First-principles data

Formula	Symmetry	Theory	Formation energy from the elements [eV per atom]
Li7SbS2	Imm2	r2SCAN+rVV10	-1.1